Computed values

Crystal, System, Theory, Remark, "Overall permeation barrier along the optimal minimum-energy path (MEP) through the glass, referenced to the isolated gas species [eV]", Migration barrier from the lowest-energy site to the highest saddle point on the most favorable path through the glass [eV]
amorphous SiO2, "one Xe atom, at one cell's bottleneck, in a ring of 9 Si and 9 O atoms, centred 2.21 Å from the nearest atom of the undisturbed glass, closest contact Xe to O 2.81 Å", PBE0-D3(BJ) on r²SCAN+rVV10 geometries, not checked against measurements; a learned potential made the glass, 2.31, 2.80